Task: estimate the DFT-HSE06 result for Si on the P site (Si<sub>P</sub>) in AsP<sub>5</sub> in #8 (2a position with (x, y, z) = (0.6, 0, 0.7)).
Answer: transition level above valence band (0/-1) 0.05 eV and transition level below conduction band (0/-1) 0.72 eV

Task: estimate the DFT-HSE06 result for Ni on the Ga site (Ni<sub>Ga</sub>) in chalcopyrite-ordered In<sub>0.5</sub>Ga<sub>0.5</sub>As.
Answer: transition level above valence band (0/-1) 0.24 eV and transition level below conduction band (0/-1) 0.62 eV